## the reaction SiH3* → SiH2* + H* on Si-terminated tetragonal WSi2(112)
optB88-vdW//rev-vdW-DF2 results
remark: the same calculation in rev-vdW-DF2 missed its lab check; no saddle, as the path falls straight to the products
energy of the proposed path's top above the adsorbed reactant: 0.38 eV

## Al(CH3)ClF* → AlClF* + CH3* on Al-terminated RuAl(100)
rev-vdW-DF2 results
remark: this method missed its lab check; no saddle, as the path falls straight to the products
energy of the proposed path's top above the adsorbed reactant: 1.11 eV
energy of the proposed path's top relative to the gas-phase reactant: -1.21 eV

## surface reaction Mo(cyclo[C(CHCH3)CHCHCHCHCH])_ads → Mo_ads + cyclo[C(CHCH3)CHCHCHCHCH]_ads on Mo(111)
rev-vdW-DF2 results
remark: this method missed its lab check; a much lower path may exist; an earlier saddle may be higher; no saddle, and the path may rise further
energy of the proposed path's top above the adsorbed reactant: 1.14 eV

## fragmentation of adsorbed SiIOH into OH and SiI adspecies on Si-terminated t-MoSi2(112)
optB88-vdW//rev-vdW-DF2 results
remark: the same calculation in rev-vdW-DF2 missed its lab check; no saddle, as the path falls straight to the products; further bonds break past the saddle
energy of the proposed path's top above the adsorbed reactant: 0.20 eV

## reaction Zn(Me-amd)(C2H5)* → Zn(C2H5)* + Me-amd* on Ir(111), Me-amd: N,N'-dimethylacetamidinate
RPBE//rev-vdW-DF2 results
remark: no saddle was found on the path; the top lies below the separated reactants or products
energy of the proposed path's top above the adsorbed reactant: -0.07 eV
energy of the proposed path's top relative to the gas-phase reactant: -0.65 eV

## reaction Co(tmeda)(C2H5)Cl* → Co(tmeda)Cl* + C2H5* on Al/Co-terminated CoAl(110), tmeda: tetramethylethylenediamine
optB88-vdW//rev-vdW-DF2 results
remark: the same calculation in rev-vdW-DF2 missed its lab check; the program warned about an electronic state; a lower path, on which other bonds change too, may exist; no saddle, as the path falls straight to the products
energy of the proposed path's top above the adsorbed reactant: 0.25 eV

## loss of one Cl atom from adsorbed SiClF to the Ni/Si-terminated NiSi(111) surface, leaving SiF* and Cl*
rev-vdW-DF2 results
remark: this method missed its lab check; no saddle, as the path falls straight to the products
energy of the proposed path's top above the adsorbed reactant: 0.24 eV

## Ru(cyclo[C(CH2CH2)CHCHCHCHCH])(chd)* → Ru(chd)* + cyclo[C(CH2CH2)CHCHCHCHCH]* on Ru(10-15), chd: 1,3-cyclohexadiene
RPBE//rev-vdW-DF2 results
remark: a bond is so stretched that an adsorbate may be little more than its pieces; no saddle, and the path may rise further; the top lies below the separated reactants or products
energy of the proposed path's top above the adsorbed reactant: -0.04 eV

## amidinate transfer from Al(Me-amd)Cl* to the Al/Ni-terminated NiAl(110) surface to give AlCl* and Me-amd*, Me-amd: N,N'-dimethylacetamidinate
RPBE//rev-vdW-DF2 results
remark: no saddle was found on the path
energy of the proposed path's top above the adsorbed reactant: 0.82 eV

## Ta(NH2)I3* dissociation to Ta(NH)I3* + H* over ε-TaN(10-11) with N termination
rev-vdW-DF2 results
remark: this method missed its lab check; the barrier may be far too high, as the path may not begin at the reactant's lowest pose; no saddle was found on the path; a reactant or product has no intact minimum; further bonds break past the saddle
energy of the proposed path's top above the adsorbed reactant: 0.69 eV

## dissociation of Rh(CH3C(CH2)CH3)(PF3)2* into Rh(PF3)2* and CH3C(CH2)CH3* on Al/Rh-terminated RhAl(110)
r2SCAN+rVV10//rev-vdW-DF2 results
remark: the same calculation in rev-vdW-DF2 missed its lab check; a bond is so stretched that an adsorbate may be little more than its pieces; no saddle was found on the path
energy of the proposed path's top above the adsorbed reactant: 0.00 eV

## reaction Co(CH3CH(CH2)NC(CH3)NCH(CH3)CH3)(iPr-amd)* → Co(iPr-amd)* + CH3CH(CH2)NC(CH3)NCH(CH3)CH3* on Co(0001), iPr-amd: N,N'-diisopropylacetamidinate
RPBE//rev-vdW-DF2 results
remark: the barrier may be far too high, as the path may not begin at the reactant's lowest pose; no saddle was found on the path
energy of the proposed path's top above the adsorbed reactant: 1.14 eV

## reaction Al(CH3CH(CH2)CH3)2(Cp)* → Al(CH3CH(CH2)CH3)2* + (Cp)* on Al-terminated γ-TiAl(110)
RPBE//rev-vdW-DF2 results
remark: no saddle was found on the path; the reactant is unbound in this method, so this means little; the top lies below the separated reactants or products
energy of the proposed path's top above the adsorbed reactant: -0.03 eV

## bond scission of adsorbed AlHCl that gives AlCl* and H* on tungsten (110)
optB88-vdW//rev-vdW-DF2 results
remark: the same calculation in rev-vdW-DF2 missed its lab check; no saddle, as the path falls straight to the products
energy of the proposed path's top above the adsorbed reactant: 0.07 eV

## Rh(CO)4* fragmentation step giving Rh(CO)3* + CO* on an Rh(111) slab
optB88-vdW//rev-vdW-DF2 results
remark: the same calculation in rev-vdW-DF2 missed its lab check; a ligand is bound by another atom than usual; no saddle, as the path falls straight to the products
energy of the proposed path's top above the adsorbed reactant: 0.01 eV

## the reaction Co(CH2CHCH)(CO)3* → Co(CO)3* + CH2CHCH* on Co/Si-terminated CoSi(100)
r2SCAN+rVV10//rev-vdW-DF2 results
remark: the same calculation in rev-vdW-DF2 missed its lab check; no saddle, as the path falls straight to the products; the slab's lower magnetic state isn't used
energy of the proposed path's top above the adsorbed reactant: 0.02 eV

## reaction Ti(N(CH3)2)(Cp)* → Ti(Cp)* + N(CH3)2* on Si-terminated C49-TiSi2(021) (axes a < c < b)
RPBE//rev-vdW-DF2 results
remark: no saddle was found on the path; the top lies below the separated reactants or products
energy of the proposed path's top above the adsorbed reactant: -0.11 eV